Crystal & Space group & System & Theory & Result \\
\hline
LiYF4 & I41/a & (001) surface, 8.0 Å film & vdW-DF-cx & electron affinity 1.47 eV \\
rhombohedral LaAlO3 & R-3c & Ru substituting for Al, 25% Ru & WC & net spin moment of the cell 1 μB; largest spin moment on one atom 0.547 μB \\
W3Pd & Pm-3n & - & PBEsol+DMFT & theoretical band gap 0.00 eV \\
TiBi4 & C2/c & (001) surface, 4.5 Å film & HISS & density of states within about 0.2 eV of the Fermi level 0.300 states/eV per atom \\